- BiNbC2 (R3m), sheet, 1 layer: HSE06@PBE calculated direct band gap 2.334 eV